Task: estimate the ωB97M-V/SMD//B3LYP-D4 result for the aqueous oxidation of the Ge-H bond of GeH(SiH3)F-H (a cluster model of SiGe) by H2O2 (3 further explicit waters, etchant at 1 mol/L, multistep oxidation) (remark: this method missed its lab check).
Answer: electronic energy of the reactant complex relative to the isolated reactants -27.1 kJ/mol, E_elec rel. to isolated reactants (TS1, Ge-O formation, 2 × H transfer) 15.4 kJ/mol, electronic energy of the intermediate adduct with respect to the isolated reactants 13.2 kJ/mol and electronic energy of the exit-channel complex relative to the separated-reactant asymptote -417.1 kJ/mol

Task: estimate the DFT-r2SCAN result for fluorine substituting for oxygen in amorphous InGaZnO4 with a low density of 4.75 g/cm³ (Fermi level at the conduction band edge, reference states ½F2 and ½O2, oxygen site with original nearest neighbors Ga (1.82 Å) and In (2.15, 2.16 Å)) (remark: a learned potential made the glass; not checked against measurements; one site in one model).
Answer: formation energy in charge state +1 -0.66 eV

Task: estimate the rev-vdW-DF2 with HSE06 band edges result for the Cr_i defect in c-BN (using elemental reference phases for the atomic chemical potentials) (remark: a lower state may be missing; not checked against measurements).
Answer: energy of defect formation with the Fermi level at the gap centre 13.05 eV and preferred defect charge q with the electron chemical potential at mid-gap 0.00 e

Task: estimate the RPBE//rev-vdW-DF2 result for SiH2OC(CH3)(CHC(CH3)(O)) on the (111) surface of nickel (remark: the same calculation in rev-vdW-DF2 missed its lab check; some starts fell apart, so it may be short-lived).
Answer: E_f (vs. CH4(g), H2O(g), SiH4(g), H2(g)) 5.82 eV

Task: estimate the CCSD(T)//ωB97X-D3(BJ) result for electron-impact ion-pair formation from gas-phase SiHF2Cl giving SiHF2⁺ and Cl⁻ (remark: not checked against measurements).
Answer: reaction threshold energy from thermochemistry at 0 K 9.84 eV

Q: What does CCSD(T)//ωB97X-D3(BJ) give for the gas-phase dissociative electron attachment e⁻ + AlMe2(NCO) → AlMe(NCO)⁻ + CH3 (remark: not checked against measurements)?
A: The reaction threshold energy from thermochemistry at 0 K is 1.92 eV.

Task: estimate the transition-state theory on rev-vdW-DF2//r²SCAN+rVV10 result for MoCl5 adsorbed on a full inhibitor layer of C6H6 (bound by C6H6 → C6H5* + ½ H2; 2.7 per nm²), less one molecule per cell, on clean W(110) surface (1.48 nm² supercell, gas pressure 10 Pa) (remark: not checked against measurements; its electronic state is in doubt; with estimated vibrations).
Answer: base-10 logarithm of the equilibrium fractional coverage of the intact adsorbate at 400 °C, without reactions 0.0

Q: What does optB88-vdW//r²SCAN+rVV10 give for the reaction thiophene → C4H3S* + H* (by C-H scission) on clean Ru(0001) surface (simulation cell cross-section 1.01 nm²) (remark: not checked against measurements)?
A: The reaction energy to the adsorbed products, relative to the separated reactants is -2.11 eV.

Task: estimate the r²SCAN+rVV10 result for the reaction O-SiMe3* + H → O-SiMe2(CH2)* + H2 (hydrogen abstraction by a radical; following O-H* + SiMe3(NMe2) → O-SiMe3* + HNMe2; the grafted Si is bonded to one O of the surface) on OH-terminated α-cristobalite SiO2(101), 4.9 single SiOH/nm² (periodic surface cell, 1.63 nm²).
Answer: d(H–H) at the TS (bond formed) 0.94 Å, TS bond length of the C–H bond that is cleaved 1.35 Å and lower bound on the imaginary frequency of the transition state 1186 cm-1

Task: estimate the PBE0-D3(BJ)//ωB97X-D3(BJ) result for gaseous LuMe (name: methyllutetium) (remark: not checked against measurements).
Answer: IP_vert 6.38 eV and adiabatic ionization energy 6.38 eV

Task: estimate the DFT-r2SCAN result for zinc- and titanium-codoped wurtzite AlN, with 16.7% and 16.7% of cation sites occupied, respectively ((0001) film, -3% biaxial strain, one Al32Zn8Ti8N48 SQS, single-domain) (remark: the same calculation in r2SCAN+rVV10 missed its lab check).
Answer: out-of-plane d33,f of a substrate-clamped film 2.14 pm/V

Q: What does HSE06 on r²SCAN geometries give for C in Fd-3m (strained along the (110) plane normal, no lateral cell relaxation) (remark: past the first instability in r2SCAN; on a coarse k-mesh that may miss the band edges)?
A: The band-gap energy at the highest point of the r2SCAN stress–strain curve is 0.66 eV.